DFT results

tetragonal In2MnSnTe4 (I-42m), -1.6% (001) biaxial strain by PBE => net magnetization 0.00 Bohr magnetons per atom
tetragonal LiCrNbO4 (P4_322) by PBEsol => net magnetization 0.53 Bohr magnetons per atom
tetragonal PbFe2SnO6 (P4/mmm), pressurized to 1.5 GPa by PBE => net magnetization 0.66 Bohr magnetons per atom
layered LiCrO2 (R-3m) by r2SCAN (remark: not the ground state) => net magnetization 0.75 Bohr magnetons per atom
monoclinic CrPtO2 (C2/m), -2% (010) biaxial strain by PBEsol => net magnetization 0.00 Bohr magnetons per atom
tetragonal Co2NiIn (I4/mmm) by LDA => net magnetization 0.75 Bohr magnetons per atom
orthorhombic BaCo2O3 (Cmmm) by r2SCAN => net magnetization 0.00 Bohr magnetons per atom
VWSe4, ultrathin sheet, biaxial strain ε∥ = +4% by PBEsol => net magnetization 0.00 Bohr magnetons per atom
rhombohedral Hf3V2N5 (R-3m), uniaxial [0001] strain of +3%, laterally clamped by PBE (remark: doubtful) => net magnetization 0.13 Bohr magnetons per atom
Rb2AgMnF6 (Fm-3m), +1.6% uniaxial strain along [111] by optB86b-vdW => net magnetization 0.40 Bohr magnetons per atom
perovskite GdTiO3 by PBE+U => net magnetization 1.20 Bohr magnetons per atom; vs experiment: saturation moment per atom = 1.16 μB (at high field, magnetization)
trigonal VSn2S6 (P-3m1) by r²SCAN+rVV10 => net magnetization 0.11 Bohr magnetons per atom
tetragonal LaCo2F8 (I-42m) by r2SCAN => net magnetization 0.64 Bohr magnetons per atom
orthorhombic Rb2VPAs (Immm), pressurized to 3 GPa by PBEsol => net magnetization 0.40 Bohr magnetons per atom
monoclinic MgNi3V4O12 (C2/m) by r2SCAN => net magnetization 0.11 Bohr magnetons per atom
orthorhombic MnIrSi (Pnma) by PBE => net magnetization 1.17 Bohr magnetons per atom
tetragonal VMoO5 (P4/n), (001)-plane biaxial strain: +2.4%, cell clamped out of plane by LDA => net magnetization 0.00 Bohr magnetons per atom
trigonal CoAg (P-3m1) by LDA => net magnetization 0.82 Bohr magnetons per atom
MoZrTiS6, ultrathin sheet by PBE+rVV10L => net magnetization 0.16 Bohr magnetons per atom
trigonal HfCrSb2 (P-3m1), lattice fixed to that of TiCrSb2 by PW91 => net magnetization 0.65 Bohr magnetons per atom
Fe2SbTe (P-6m2), -1.6% uniaxial strain along [0001] by PBEsol => net magnetization 0.59 Bohr magnetons per atom
trigonal MnGeN2 (P3m1), +2% (0001) biaxial strain by LDA (remark: not the ground state) => net magnetization 0.60 Bohr magnetons per atom
FeCo3 (P4/mmm), +2% biaxial strain in the (100) plane, other dimensions held by PW91 => net magnetization 1.91 Bohr magnetons per atom
tetragonal NbCo2Ni (P4/mmm) by r²SCAN+rVV10 => net magnetization 0.22 Bohr magnetons per atom